First-principles data

Compound  Symmetry  Method  Mean electron effective mass [m_e]
KBaInF6  #163  r2SCAN  0.61
CaDyCuTe3  P21/m  r²SCAN+rVV10  0.38
tetracarbonyldichloroosmium(II)  #136  r²SCAN+rVV10  5.70
K2PbNp3S8  #160  r²SCAN+rVV10  17.00
SrEuO(BO3)  Pnma  r2SCAN  20.00
strontium orthogermanate  #62  r2SCAN  0.42
Ca2InGaF8  #10  r2SCAN  0.84
Cu2PdO4  #2  r2SCAN  0.76
Fr2GaF5  #123  r2SCAN  0.50
NaUSb2S6  #146  r²SCAN+rVV10  7.90
BiMnCrO6  #102  r²SCAN+U  0.59
K3Ce2InS6  #12  r²SCAN+rVV10  0.94
Na2CaOsO6  #14  r2SCAN  0.91
Sr2GaNbO6  #225  r2SCAN  1.70
NaAgCa2Br6  #146  r²SCAN+rVV10  0.39
C5H4Cl2N2O  Pna21  r²SCAN+rVV10  13.00